Calculated properties

Compound  Space group  System  measured  Method  Remark  Result
tetragonal Pd4NiAlP  P4/mmm, No. 123  zinc at the palladium position (Zn(Pd)), 1/16 substitution  -  BEEF-vdW  -  density of states within about 0.4 eV of the Fermi level 0.335 states/eV per atom
cubic V3Mo  Fm-3m, No. 225  -  -  hybrid DFT (HSE06)  -  density of states within about 0.2 eV of the Fermi level 1.132 states/eV per atom; mean Fermi velocity 5.295 10⁵ m/s
tetragonal NbW3Si8  P4/mmm, No. 123  zinc at the silicon position (Zn(Si)) (site 4 of 4), 1/32 substitution  -  DFT-PBEsol  -  density of states within about 0.4 eV of the Fermi level 0.224 states/eV per atom
monoclinic In5Sn2Bi4(100) surface  P2/m, No. 10  film 8.3 angstroms in thickness  -  DFT (LDA)  -  calculated band gap 0.00 eV
rhombohedral PtPd4Se8  R-3m, No. 166  molybdenum at the palladium position (Mo(Pd)) (site 1 of 2), 25% Mo substitution  -  DFT (r2SCAN)  -  lattice constant a 7.228 Å; lattice constant c 18.15 Å; change in volume per atom -2.925 %
monoclinic Sc5CNCl7  Cm, No. 8  middle dopant–dopant configuration  -  MS-B86bl  -  density of states within about 0.4 eV of the Fermi level 0.186 states/eV per atom
triclinic Pt4SSe5Te2  P1, No. 1  neutral platinum on the tellurium site (Pt(Te)) (site 1 of 2), relative to the pure elements, supercell of 24 atoms  -  r2SCAN+rVV10  -  formation energy 1.25 eV
KGaCr2O8  C2/m  N substituting for O (site 1 of 3), 1 in 24  -  rMS-RPBEl  -  net spin moment of the cell 1.003 μB; largest spin moment on one atom 0.569 μB
BiAsSe2Te  C2/m  -  -  HSE06+D3(BJ)  -  calculated band gap 0.82 eV
tetragonal B3As2Sb  I-4m2, No. 119  phosphorus at the arsenic position (P(As)), 1/10 substitution  -  SevenNet-0 (machine-learned potential)  -  substitution energy -0.39 eV
Cr2B  Fddd  (010) surface, 7.3 Å film  -  DFT-PBEsol  -  density of states within about 0.2 eV of the Fermi level 1.136 states/eV per atom
rhombohedral KScSe2(11-20) surface  R3m, No. 160  film 5.9 angstroms in thickness  -  mBEEF  doubtful: it includes the strain energy of another functional's geometry  surface energy 0.57 J/m2
orthorhombic Sc2Te3  Immm, No. 71  -  -  BEEF-vdW  doubtful: it includes the strain energy of another functional's geometry  formation energy -1.17 eV/atom
Cs2Ge3Te5  C2/m  Sr substituting for Cs, 1 in 6  -  r2SCAN+rVV10  -  calculated gap between filled and empty levels 0.000 eV
orthorhombic YRu2BP  Cmcm, No. 63  -  -  PET-OMAD-S (machine-learned potential)  -  elastic Debye temperature 409.6 K
tetragonal MgZn4Te5  I-4m2, No. 119  aluminum at the zinc position (Al(Zn)) (site 1 of 2), 1/12 substitution  -  hybrid DFT (HSE06)  doubtful: it includes the strain energy of another functional's geometry  substitution energy 1.66 eV
Sc2InGa2N5  C2/m  -  -  PET-OMat-S (machine-learned potential)  -  formation energy -0.69 eV/atom
NbMoAl6  C2/m  (010) surface, 9.7 Å film  -  hybrid DFT (HSE06)  -  work function 4.48 eV
tetragonal Zn2OS(110) surface  I-42d, No. 122  film 8.7 angstroms in thickness  ZnO0.5S0.5 (alloy): band gap = 2.6 eV (film)  hybrid DFT (HSE06)  -  calculated band gap 2.89 eV
monoclinic SrPb2Te2Se  C2/m, No. 12  -  -  hybrid DFT (HSE06)  -  volume 33.7 Å³/atom
TaW4  I4/m  (100) surface, 17.8 Å film  -  DFT (LDA)  -  work function 4.64 eV
orthorhombic V3GaN  Cmcm, No. 63  -  -  DFT (r2SCAN)  -  density of states within about 0.4 eV of the Fermi level 0.722 states/eV per atom
TiMo7  P4/mmm  neutral Ti-on-Mo antisite (site 4 of 4), 32-atom cell, Mo-rich  -  DFT (r2SCAN)  -  formation energy 0.50 eV
Ga5NPAs3  Imm2  S substituting for N, 1 in 5  -  DFT (r2SCAN)  doubtful  substitution energy -2.13 eV
TeSe2  -  Ta substituting for Te in a sheet, 1 in 16  -  SevenNet-l3i5 (machine-learned potential)  -  substitution energy -2.88 eV
monoclinic Sc2TaNbO8  P2, No. 3  neutral missing oxygen atom (V(O)) (site 4 of 4), relative to the pure elements, supercell of 24 atoms  -  DFT (r2SCAN)  -  formation energy 7.09 eV
Zr4Cu4Si3GeAs4  I-42m  -  -  PET-OMat-S (machine-learned potential)  -  volume 16.4 Å³/atom
rhombohedral Zn3Si3WO12  R3, No. 146  gallium at the silicon position (Ga(Si)), 1/6 substitution  -  DD-PBE0  -  calculated widest gap near the Fermi level 4.724 eV; calculated gap between filled and empty levels 4.724 eV; net spin moment of the cell 1 μB; largest spin moment on one atom 0.653 μB
monoclinic Ge8SSe2Te5  Pm, No. 6  neutral sulfur on the selenium site (S(Se)) (6-fold site), relative to the pure elements, supercell of 32 atoms  -  DFT-PBEsol  -  formation energy 0.02 eV
hexagonal Ir(0001) surface  P6_3/mmc, No. 194  film 15.5 angstroms in thickness  bulk Ir (phase not stated): band gap = 0 eV (metallic, no gap)  DFT (r2SCAN)  -  calculated band gap 0.00 eV
orthorhombic TaNb3Mo4  Pmmm, No. 47  tungsten at the molybdenum position (W(Mo)) (next to 4 Nb and 4 Ta), 1/16 substitution  -  DFT (r2SCAN)  -  lattice constant a 3.217 Å; lattice constant b 4.555 Å; lattice constant c 9.107 Å; mean distance from the doped site to its 8 nearest neighbours 2.790 Å; change in volume per atom 0.059 %
ramsdellite TiO2  Pnma  -  TiO2 (orthorhombic): formation enthalpy = -912 kJ/mol, or -3.15 eV/atom (293 K)  MACE-MPA-0 (machine-learned potential)  -  formation energy -3.15 eV/atom